Compound & Case & Theory & Remark & Result \\
\hline
C at the Σ5(001) twist GB in fcc Cu & areal solute density 1.56 atoms/nm² & r2SCAN meta-GGA & this method missed its lab check & solute segregation energy from its most stable site in bulk Cu to the most favourable segregation site (negative for exothermic segregation) -0.87 eV \\
elementary step (CH3)2NNH2(ad) → N(CH3)2(ad) + NH2(ad) on ε-TaN(10-11) terminated by N atoms & - & r2SCAN+rVV10//rev-vdW-DF2 & the same calculation in rev-vdW-DF2 missed its lab check & barrier height from the adsorbed reactant to the transition state 0.39 eV; apparent activation energy relative to the gas-phase reactant -1.90 eV \\